First-principles data

the gas-phase reaction BiH2(OEt) → BiH3 + MeCHO was studied in ωB97M-V//PBE0-D3(BJ) (remark: not checked against measurements), where its reaction enthalpy ΔH_r at T = 298 K equals 55.2 kJ/mol, its reaction Gibbs free energy at 298 K and 1 bar equals 9 kJ/mol, its reaction Gibbs free energy at 500 K and 1 bar equals -24 kJ/mol and its reaction Gibbs free energy at 700 K and 1 bar equals -56 kJ/mol.
Within r²SCAN, nitrogen on the carbon site complexed with a carbon-site vacancy in zincblende SiC (in the lowest-energy configuration along its migration path) (remark: a rival form or path lies close; not checked against measurements) is found to have a defect relaxation volume in charge state +1 at E_F = E_VBM of -4.7 Å^3 and a ΔV_rel (q = +1, E_F = E_C) of -5.1 Å^3.
an isolated system of one neutral cesium atom and one neutral thallium atom (lowest state identified, atoms colliding head-on, vs. initial relative kinetic energy) was studied in scalar-relativistic CCSD(T) (remark: not checked against measurements; lacks spin-orbit coupling, which matters here), where its minimum internuclear distance at a collision energy of 1 eV equals 2.625 angstrom, its minimum internuclear distance at a collision energy of 3 eV equals 2.357 angstrom, its minimum internuclear distance at a collision energy of 10 eV equals 2.003 angstrom, its minimum internuclear distance at a collision energy of 30 eV equals 1.669 angstrom and its minimum internuclear distance at a collision energy of 100 eV equals 1.330 angstrom.
Within r²SCAN+rVV10, polar orthorhombic (Pca21) Hf0.5Zr0.5O2 with Ba on 6.25% of the cation sites and compensating vacancies on 3.12% of the O sites (stress-free, one quasi-random Hf15Zr15Ba2O62 cell) is found to have a ⟨Z*⟩ of Ba of 2.85 e, a ⟨Z*⟩ of Hf of 5.21 e, a ⟨Z*⟩ of Zr of 5.27 e and a ⟨Z*⟩ of O of -2.63 e.
An O atom (bonded to 3 In at 2.04 to 2.17 Å) in amorphous multicomponent oxide with In, Ga and Zn cations in a mole ratio of 10:1:1 (pristine, quenched model 4) was studied in HSE06 on r²SCAN geometries (remark: such values missed their lab check; a learned potential made the glass), where its ¹⁷O quadrupolar coupling constant C_Q equals 5.18 MHz.
Within rev-vdW-DF2, *SiFI2 → *SiFI + *I on C54-TiSi2(111) (Si-terminated) (remark: this method missed its lab check) is found to have an activation barrier relative to the adsorbed reactant of 0.09 eV.
Within PBEsol on HSE06 geometries, oxygen on the nitrogen site complexed with a nitrogen-site vacancy in beta-Si3N4 (charge +1, spin 1/2, on the N site with 3 Si at a mean 1.73 Å and the N site with 3 Si at a mean 1.74 Å, about Cs symmetry, nucleus: Si with 3 N at 1.71 Å, 2.51 Å from the atom with the most spin) (remark: this charge is never the stable one) is found to have a site spin magnetisation (Voronoi-cell integration) of 0.204 electrons.
HfO2:Y,Nb (6.25 and 6.25 cat%, respectively) in the monoclinic P21/c phase (coherent with the (001) plane of the polar phase at +2% biaxial strain, in its own most stable orientation, one SQS supercell (Hf28Y2Nb2O64)) was studied in DFT-LDA (remark: not checked against measurements), where its shortest pseudocubic lattice parameter equals 5.081 angstrom, its intermediate-length cell edge in the pseudocubic setting equals 5.089 angstrom and its pseudocubic long-axis length equals 5.293 angstrom.
Within r²SCAN+rVV10, the ligand transfer F* + HCOOH → HCOO* + HF, which hands HCOO to a top Hf atom (originally bonded to 5 F and 1 O) on a-HfO2 with 6.7 F/nm² (surface unit cell of 1.19 nm²) (remark: not checked against measurements; one patch of a glass that a learned potential made; the surface is metastable, as it has a lower form) is found to have an adsorption energy before reaction (negative if bound) of -1.50 eV, a reaction energy from the separated reactants to the separated products of -0.08 eV, a reaction energy from the separated reactants to the adsorbed products, before desorption of -0.81 eV, a desorption energy of the product molecule of 0.73 eV and an E_rxn for the most stable form of the surface found, isolated reactants to isolated products of -0.20 eV.
Within r²SCAN+rVV10 on rescaled rev-vdW-DF2 geometries, F-substituted ZrSi2(021) (Si-terminated, one Si → F, site depth 0.4 Å) (axes c < a < b, F relaxes off the site) (remark: the same calculation in rev-vdW-DF2 missed its lab check on pure metals) is found to have a substitution energy of F for Si (F referenced to gas-phase HF minus ½ H2, Si to solid Si) of -1.18 eV and an E_segr from a like site at 5.3 Å depth to this site (negative if exothermic) of -2.77 eV.
the gas-phase reaction Si(CH3)2(N(CH3)2)2 + Si(CH3)(OSiH3)3 → Si(CH3)3(N(CH3)2) + Si(OSiH3)3(N(CH3)2) (second reactant: a molecular model of a methyl; surface modeled: a low-k organosilicate) was studied in PW6B95-D3(BJ)//ωB97X-D3(BJ) (remark: not checked against measurements), where its activation enthalpy ΔH‡ at 298 K for the singlet pathway from isolated reactants equals 214.8 kJ/mol.
Within r²SCAN ΔSCF, the metal atom (of those within 4 Å) whose 1s level changes most at an O vacancy (charge +2) in low-density non-crystalline InGaZnO4 (mass density 4.75 g/cm³) (remark: not checked against measurements; a learned potential made the glass; some sites include a lasting rearrangement of the glass) is found to have a 1σ scatter in ΔE_B(Ga 2p) over 8 sites where the atom is Ga of 0.52 eV and a 1σ scatter in ΔE_B(Zn 2p) over 10 sites where the atom is Zn of 0.52 eV.
Within HSE06-D3(BJ)//r²SCAN+rVV10, the reaction [C6H5N]H* + Ru(EtCp)2 → [C6H5N]Ru(EtCp)* + EtCpH (Ru(EtCp)2 = bis(ethylcyclopentadienyl)ruthenium) at a full inhibitor layer of aniline (bound by aniline + OH* → C6H6N* + H2O; 4.5 per nm²), less one molecule per cell, on amorphous Al2O3 with 7.2 OH per nm² (1.11 nm² cell) (remark: not checked against measurements; a higher saddle may lie on the way; one patch of a glass that a learned potential made; the slab has a lower form) is found to have an E_TS − E(separated reactants) of 3.41 eV.
The surface step with line direction [1-10] on the (110) plane of cubic Cu (Fm-3m) (unreconstructed monatomic step, vicinal (5 5 -1) surface, terrace width 8.9 Å, averaged over Cu atoms with coordination number 7 (cutoff 3.03 Å)) was studied in GGA-PBEsol, where its outward relaxation perpendicular to the vicinal surface relative to the bulk-terminated position equals -0.12 angstrom, its average relative bond-length change Δd/d_bulk equals -1.9 % and its ε_d − E_F (occupied states only) equals -2.42 eV.
Within transition-state theory on RPBE//r²SCAN+rVV10, the etch step CF3I(g) → CF3 (on 1 O and 1 Ti) + I (on 1 Ti) (CF3I breaking its C-I bond) on tetragonal SrTiO3(001) exposing a bare TiO2 surface plane (surface unit cell of 1.21 nm²) (remark: not checked against measurements) is found to have a log10(rate/s⁻¹) per free site, from the gas at 1 Torr and 25 °C of -40.0, a log10(rate/s⁻¹) per free site, from the gas at 1 Torr and 250 °C of -22.4 and a log10(rate/s⁻¹) per free site, from the gas at 1 Torr and 600 °C of -12.9.
Within scalar-relativistic r²SCAN, an isolated system of one neutral molybdenum atom and one neutral cadmium atom (spin treatment: unrestricted, state: lowest found) is found to have a total spin squared ⟨S²⟩ at an interatomic distance of 0.35 Å of 6.02, a total spin squared ⟨S²⟩ at an interatomic distance of 0.4 Å of 2.06, a total spin squared ⟨S²⟩ at an interatomic distance of 0.45 Å of 6.04, a total spin squared ⟨S²⟩ at an interatomic distance of 0.5 Å of 12.03, a total spin squared ⟨S²⟩ at an interatomic distance of 0.6 Å of 2.04 and a total spin squared ⟨S²⟩ at an interatomic distance of 0.7 Å of 2.03.